Computed values

Calculations on Ta grain-boundary diffusion in the (11-23)[1-100] symmetric tilt GB of HCP Ru with RPBE (remark: the same calculation in r2SCAN missed its lab check) yield a migration barrier of the pair of substitutional Ta and a vacancy on Ru sites (along [1-100]) of 1.63 eV and a migration barrier of the pair of substitutional Ta and a vacancy on Ru sites (along [11-2-2]) of 1.63 eV.